Calculated properties

Within HSE, Ga interstitial near the amorphous Al2O3/amorphous InGaZn4O7 interface (0.2 Å into the amorphous Al2O3 from interface 1, bonded to 4 O at charge +3, bonded to 3 O + 2 Zn at charge +1) (remark: one site in one model; one charge is only metastable; includes a wider rearrangement of the stack; the defect moves or rebonds away from this site; not converged with the cell's size; its depth differs with its charge; this method missed its lab check; includes rebonding) is found to have a vertical level above valence band of amorphous InGaZn4O7 (charge +2 to +3) of 0.79 eV, a relaxation energy after the vertical transition (charge +2 to +3) of 2.20 eV and a mass-weighted displacement ΔQ between the charge states (+3/+2) of 26.4 amu^½ Å.